Calculated properties

HSE12s run on Al8Ru [#139], (100) surface, film 12.6 angstroms in thickness finished: computed band-gap energy = 0.00 eV
r2SCAN run on AgY4Cd2Mg [#107] finished: D_calc = 5.734 g/cm³, mean nearest-neighbor separation = 3.185 angstrom, a-axis lattice constant = 5.239 angstrom, c = 30.07 angstrom, mean separation ⟨d⟩ between magnesium and its 8 closest neighbors = 3.256 angstrom, mean separation ⟨d⟩ between cadmium and its 8 closest neighbors = 3.244 angstrom
optB88-vdW run on AuHfN [#139], (100) surface, film 5.8 angstroms in thickness (remark: doubtful) finished: mean density of states in a window of roughly ±0.2 eV centred on E_F = 0.184 states/eV per atom
BLYP run on NiPdSr2As4 [#6], Cd_{Pd} defect, 1/4 substitution (remark: doubtful: it includes the strain energy of another functional's geometry) finished: substitution energy E_sub = 0.90 eV
LDA run on Ni11AsSi4 [#38], closely spaced dopants (remark: doubtful: it includes the strain energy of another functional's geometry) finished: energy of the pair relative to the two isolated defects = 0.233 eV
TM run on AlRhMo2 [#123] finished: mean density of states in a window of roughly ±0.4 eV centred on E_F = 0.719 states/eV per atom
rev-vdW-DF2 run on AgIr2Mg6 [#164] finished: mean density of states in a window of roughly ±0.4 eV centred on E_F = 0.382 states/eV per atom
optB88-vdW run on CoPtGe, thin (010)-oriented layer, thickness: approx. 9 Å, indexing: ordered cell, substitution: Ir for outermost Co finished: mean density of states in a window of roughly ±0.2 eV centred on E_F = 0.704 states/eV per atom
LDA run on Ti4FeZn [P4/mmm] finished: mean density of states in a window of roughly ±0.2 eV centred on E_F = 0.700 states/eV per atom
PBEsol+DMFT run on 3R-MoTe2 [R3m] finished: largest paramagnetic-state d-shell local moment at long times = 0.065 Bohr magnetons, maximum instantaneous local moment of a d shell = 1.787 Bohr magnetons
r2SCAN run on VYGe [#129], (001) surface, film 7.6 angstroms in thickness finished: work function Φ = 2.44 eV
PBEsol run on CrMo2 [#164], (0001) surface, film 7.9 angstroms in thickness finished: mean density of states in a window of roughly ±0.2 eV centred on E_F = 0.940 states/eV per atom
PBEsol run on Sn15GaAg4Au4 [#1] finished: mean density of states in a window of roughly ±0.4 eV centred on E_F = 0.441 states/eV per atom
LDA run on MgZnS2 [Pna21], neutral S vacancy (site 2 of 2), 32-atom cell, from the pure elements (remark: doubtful: it includes the strain energy of another functional's geometry) finished: defect formation energy = 4.46 eV
PBEsol run on Al6NbTi5 [#71], neutral V_{Al} defect (next to 4 Al, 1 Nb and 7 Ti), supercell size: 36 atoms, reference: pure elements finished: defect formation energy = 2.94 eV
PBEsol+D3(BJ) run on ZnMgCaBa [#216], neutral V_{Mg} defect, 32 atoms/cell finished: mean density of states in a window of roughly ±0.4 eV centred on E_F = 0.895 states/eV per atom